Q: What does DFT-r2SCAN give for rhombohedral Sn3Ge3Pb2 (R3m, no. 160)?
A: The formation energy is 0.12 eV/atom.

Q: What does DFT-PBEsol give for Cs2SrSnGeTe4 (Cm)?
A: The mean electron effective mass is 0.31 m_e.

Q: What does DFT-PBEsol give for monoclinic NiPtZr2 (P21/m, no. 11)?
A: The volume is 17.5 Å³/atom.

Task: estimate the DFT-r2SCAN result for YCrFeCoC (Pmmm) (-1.5% biaxial strain in the (001) plane).
Answer: net magnetic moment 0.77 μB/atom

Task: estimate the HISS result for rhombohedral Al4PtCoRh2 (R-3m, no. 166) (+2% equibiaxial strain in (0001), other strain components zero).
Answer: density of states within about 0.2 eV of the Fermi level 0.144 states/eV per atom, spin polarisation near the Fermi level 29.04 % and largest spin moment on one atom 1.725 μB

Task: estimate the DFT-r2SCAN result for K2NiF4-type Ca2SiO4.
Answer: calculated smallest direct gap 5.691 eV

Q: What does evGW0@r2SCAN give for rhombohedral In2CdSiO6 (R3, no. 146) (+4.5% uniaxial deformation along [0001])?
A: The calculated band gap is 2.76 eV.

Q: What does DFT-HSE06 give for rhombohedral Ga4CdP4S (R3m, no. 160) (biaxial ε_∥ = -0.75%, (10-10) plane)?
A: The volume is 21.0 Å³/atom.